{"compound": "copper(111)/Zr-ended orthorhombic perovskite-type calcium zirconate (010) stack", "method": "r2SCAN+rVV10", "remark": "this method failed a lab check: a work of adhesion's change between two substrates", "interfacial work of separation [J/m^2]": 1.17, "work of adhesion W_ad (at most 2γ_metal) [J/m^2]": 1.17, "contact angle θ [deg]": 112}
{"compound": "F-43m aluminum antimonide (110)/I-42d silver aluminum telluride (110) heterojunction", "method": "HSE", "remark": "not checked against measurements", "valence band offset of AlSb with respect to AgAlTe2 [eV]": 0.51, "conduction band offset of AlSb with respect to AgAlTe2 [eV]": 0.10}
{"compound": "substitutional S on the N site at the Pt(311)/GaN(10-10) interface", "system": "0.67×10¹⁴ cm⁻²", "method": "r²SCAN", "remark": "an idealized interface; this method failed its lab check on Si and Ge", "change in n-type Schottky barrier height (doped − undoped) [eV]": -0.15}
{"compound": "Ag3Ir/amorphous silica", "method": "r2SCAN with HSE06 band edges", "remark": "a learned potential made the glass; doubtful", "Schottky barrier height for holes [eV]": 5.25}
{"compound": "amorphous Al2Sr2O5 on top of gallium nitride", "method": "r2SCAN with hybrid band edges", "remark": "a learned potential made the glass", "valence-edge offset (barrier for holes) [eV]": 0.981}
{"compound": "C2/m HgCdO2(11-1)/R-3c aluminum fluoride (01-12) heterojunction", "method": "r2SCAN+rVV10 with HSE06 band edges", "valence band offset of HgCdO2 with respect to AlF3 [eV]": 5.01, "conduction band offset of HgCdO2 with respect to AlF3 [eV]": -3.89}
{"compound": "amorphous SiO2/predominantly crystalline HfO2 with an oxide layer of 50% magnesium and 50% scandium", "method": "r2SCAN with HSE06's opening", "remark": "a learned potential made the glass", "computed slab bandgap [eV]": 4.989}
{"compound": "crystalline Ta3ZrN4 on amorphous ZrO2 with 2 O/nm² between them", "method": "r²SCAN", "remark": "a learned potential made the glass; this method failed its lab check", "Φ_m,eff [eV]": 4.814}
{"compound": "I4/mcm dihafnium silicide (001)/P-4m2 HgCdTe2(001) [zincblende (100)] interface", "method": "r2SCAN+rVV10", "d_min (film–substrate) [Å]": 2.84, "interface dipole [eV]": 0.23}
{"compound": "film of niobium diboride on cadmium sulfide (0001)", "method": "r²SCAN", "interface energy per unit area [J/m^2]": -0.16}
{"compound": "largely disordered Zn3Nb/amorphous alumina", "method": "r²SCAN", "remark": "a learned potential made the glass", "metal work function after separation from the dielectric [eV]": 3.863, "ideal work of separation with unrelaxed surfaces [J/m^2]": 1.861}
{"compound": "In(101) on ZnAl2O4(001) (spinel structure)", "method": "r2SCAN+rVV10", "equilibrium interfacial distance d_0 [Å]": 2.85}
{"compound": "film of Hf5Ga3 on O-terminated diamond(111)", "method": "r2SCAN with HSE06 band edges", "remark": "this method failed its lab check", "Schottky barrier height for electrons [eV]": 3.40, "Schottky barrier height for holes [eV]": 1.89}
{"compound": "Hf3Si2 on GaSb(001)", "method": "r²SCAN", "interface energy per unit area [J/m^2]": 0.58}
{"compound": "Lu3Sn on amorphous SiO2", "method": "r2SCAN with HSE06 band edges", "remark": "a learned potential made the glass; doubtful", "Schottky barrier height for holes [eV]": 5.731}
{"compound": "P4/nmm BaHBr(001) on F-43m BP(100)", "method": "r2SCAN+rVV10 with HSE06 band edges", "valence band offset of BaHBr with respect to BP [eV]": -0.01, "conduction band offset of BaHBr with respect to BP [eV]": 2.12}